compound, case, method, remark, result
(OH + H)/Si(100)-(2×1) at one pair per dimer with all OH along the same edge of the row, "reaction O-H* + O-GaMe2* → (O)2GaMe* + CH4 (later ligand exchange; following O-H* + GaMe3 → O-GaMe2* + CH4; the grafted Ga is bonded to one O and one OH of the surface), 1.18 nm² supercell", transition-state theory on HSE06-D3(BJ)//r²SCAN+rVV10, r2SCAN+rVV10 missed its lab check on barriers, "log₁₀ k at 100 °C (barrier crossing, k in s⁻¹) -1.4; log₁₀ k at 200 °C (barrier crossing, k in s⁻¹) 1.6; log₁₀ k at 300 °C (barrier crossing, k in s⁻¹) 3.5; log₁₀ k at 400 °C (barrier crossing, k in s⁻¹) 4.8"
(101) surface of α-cristobalite SiO2 with 4.9 Q³ silanols per nm², "reaction B-O-H* + SiCl4 → B-O-SiCl3* + HCl (next cycle's ligand exchange; following O-H* + BCl3 → O-BCl2* + HCl and then O-BCl2* + H2O → O-BCl(OH)* + HCl and then O-BCl(OH)* + H2O → O-B(OH)2* + HCl; the grafted B is bonded to one O of the surface), 1.63 nm² supercell", transition-state theory on HSE06-D3(BJ)//r²SCAN+rVV10, r2SCAN+rVV10 missed its lab check on barriers, "log10 k for the surface reaction of the adsorbed reactant (k in s⁻¹, 300 °C) 1.7; log10 k for the surface reaction of the adsorbed reactant (k in s⁻¹, 400 °C) 3.2"